Task: estimate the DLPNO-CCSD(T)/CBS//B3LYP-D4 plus ωB97M-V/SMD solvation result for the aqueous cleavage of the Si-H bond of Si(SiH3)(OH)2-H (a cluster model of silicon) by HF2⁻ with NH4⁺ (3 further explicit waters, etchant at 1 mol/L, its parts already together, associative path) (remark: this method missed its lab check).
Answer: ΔG(separated reactants → reactant complex) at 25 °C 18.9 kJ mol⁻¹, first transition-state free energy referenced to the reactants at infinite separation (silicon–fluorine bond formation, 25 °C) 59.6 kJ mol⁻¹, Gibbs free energy of the intermediate (adduct) relative to the separated reactants at 25 °C 37.0 kJ mol⁻¹, ΔG‡ of TS2 measured from the separated reactants at 25 °C (Si–H scission and 2 H transfers) 73.9 kJ mol⁻¹ and free energy of the product complex with respect to the isolated reactants at 25 °C -83.8 kJ mol⁻¹

Task: estimate the ωB97M-V/SMD//B3LYP-D4 result for Si–Si bond rupture in aqueous medium with HF2⁻ as the etching species (silicon represented by the cluster SiF3–Si(OH)3) (3 additional explicit H₂O, etchant at 1 mol L⁻¹, associative reaction path) (remark: this method missed its lab check).
Answer: ΔG(separated reactants → reactant complex) at 25 °C 2.2 kJ mol⁻¹, Gibbs energy change from the separated reactants to the first intermediate (adduct) at 25 °C -22.5 kJ mol⁻¹, free energy of the Si–F bond-forming/H-transfer transition state TS2 at 25 °C relative to the reactants at infinite separation -6.5 kJ mol⁻¹, G(INT2, adduct) − G(separated reactants) at 25 °C -16.7 kJ mol⁻¹, relative Gibbs energy of transition state 3 (separated reactants = 0), Si–Si bond cleavage, 25 °C 26.3 kJ mol⁻¹ and free energy of the third intermediate, with the bond cleaved and a new group attached to the centre, with respect to the isolated reactants at 25 °C 15.6 kJ mol⁻¹

Task: estimate the LAK ΔSCF on r2SCAN geometries result for an O atom (neighbours Ga at 1.90 Å (which has 4 O), Ga at 1.94 Å (4 O), Ga at 2.03 Å (6 O), In at 2.38 Å (6 O); 3.9 Å from the defect) at an O vacancy (charge +2; the missing O was bonded to 3 Ga; nearest metals Ga at 2.2 Å, Ga at 2.2 Å, Ga at 2.8 Å, Ga at 2.9 Å and Ga at 3.5 Å) in amorphous In-Ga oxide (In:Ga = 1:1) (remark: not checked against measurements; a learned potential made the glass; without the cell's charged background, about 0.2 eV higher per unit of positive charge).
Answer: XPS chemical shift ΔEb of the O 1s level relative to its mean in the defect-free film 1.14 eV

Q: What does HSE06 give for S on O's site next to interstitial Cu in monoclinic HfO2 (space group P21/c) (charge 0, spin 1/2, on the O site with 3 Hf at a mean 2.08 Å, about C1 symmetry, nucleus: Hf with 7 O at 2.08 to 2.28 Å and 1 Cu at 2.65 Å, 2.65 Å from the atom with the most spin) (remark: hardly checked against measurements for such a metal; this charge is never the stable one; the orbital term is left out, and may be large; the isotropic part lacks core polarization)?
A: The smallest-magnitude principal value of the ¹⁷⁷Hf hyperfine tensor is 21.5 MHz, the intermediate-magnitude principal value of the ¹⁷⁷Hf hyperfine tensor is 24.9 MHz and the largest-magnitude principal value of the ¹⁷⁷Hf hyperfine tensor is 49.2 MHz.

Task: estimate the r2SCAN+rVV10 result for a 2-atom Ru cluster on α-cristobalite SiO2(101) with 4.9 Cl per nm² (unreacted with the surface) (remark: this method missed its lab check; rests on an intact structure that is metastable against reacting with the surface; the flat form may be barely stable, or a saddle; its magnetic state differs between methods).
Answer: relative energy of the upright or heaped isomer with respect to the flat-lying isomer 0.29 eV

Q: What does HSE06 on r2SCAN+rVV10 geometries give for orthorhombic antipolar ZrO2 (space group No. 61, Pbca) containing strontium on 3.12% and tantalum on 6.25% of its cation sites (fully relaxed, single Zr29Ta2SrO64 SQS) (remark: not checked against measurements)?
A: The calculated bandgap energy (counting any defect levels) is 5.1 eV.

Task: estimate the TASK on r2SCAN+rVV10 geometries result for 2H-MoSe2 (space group P63/mmc) with Mn replacing 4.17% of the Mo atoms (6.7×10²⁰ cm⁻³) (bulk layered crystal, periodic neutral dopants, undoped r2SCAN+rVV10 lattice, site symmetry mm2, no SOC) (remark: not checked against measurements; another form is close in energy, and other methods may prefer it).
Answer: doping-induced energy shift of the lowest sublevel of the split minority-spin conduction band minimum -0.056 eV, spectral weight w of the lowest-lying sublevel of the minority-spin conduction-band edge 54 %, ΔE_CBM (doped − undoped, 2nd-lowest sublevel, minority spin) 0.031 eV, CBM spectral weight in the second lowest of its split levels (minority spin) 22 %, energy shift with doping of the third-lowest level split from the conduction band edge (minority spin) 0.159 eV and percentage spectral weight of the third-lowest split CBM level, minority-spin channel 10 %

Task: estimate the RPBE//rev-vdW-DF2 result for the reaction Cu(hfac)(cod)(g) + 2/3 [AlH(CH3)2]3(g) → CuAl(s) + Al(hfac)(CH3)2(g) + cod(g) + 2 CH4(g) (cod: 1,5-cyclooctadiene, hfac: hexafluoroacetylacetonate) (remark: this method missed its lab check, putting depositions too far uphill).
Answer: ZPE-uncorrected reaction energy (electronic energies only) -3.18 eV, Gibbs reaction energy at 200 °C, all gases at 1 bar each -4.46 eV, Gibbs reaction energy at 300 °C, all gases at 1 bar each -4.74 eV and Gibbs reaction energy at 400 °C, all gases at 1 bar each -5.01 eV

Task: estimate the r²SCAN result for C on As's site next to a vacancy of As in zinc-blende GaAs (space group F-43m) (net spin 1 μB at charge +1 and 0 μB at charge 0) (remark: one charge is never the lowest (negative U); one charge would lose its carrier to a band; such values missed their lab check).
Answer: Franck–Condon relaxation energy in charge state 0 after a vertical transition from charge state +1 0.63 eV

Q: What does HSE06 on r2SCAN geometries give for an O atom (bonded to 1 In and 3 Zn at 1.98 to 2.28 Å) in amorphous In-Zn oxide (In:Zn = 1:5) (defect-free, quenched sample 6) (remark: such values missed their lab check; a learned potential made the glass; the sign means little, as η is near 1)?
A: The ¹⁷O quadrupole coupling C_Q (eQV_zz/h) is 2.85 MHz.

Task: estimate the HISS result for an O vacancy near the interface of HfO2/SiO2 on Si(001) (model 2) (a-SiO2, 2.6 Å from interface 1 = upper Si(001) surface in contact with SiO2) (remark: one site in one model; one charge is only metastable; the same calculation in HSE06 missed its lab check).
Answer: energy of the +2/+1 charge transition level above the valence-band maximum of silicon -0.59 eV, energy of the +2/0 charge transition level above the valence-band maximum of silicon -0.79 eV and energy of the +1/0 charge transition level above the valence-band maximum of silicon -0.98 eV

Task: estimate the r2SCAN+rVV10//rev-vdW-DF2 result for the reaction ZrCp2Cl2* + SiCl3* → ZrCp2Cl* + SiCl4* on Si-terminated ZrSi2(021) (axes c < a < b) (remark: the same calculation in rev-vdW-DF2 missed its lab check; the top lies below the separated reactants or products).
Answer: activation barrier from reactants adsorbed at infinite separation 1.22 eV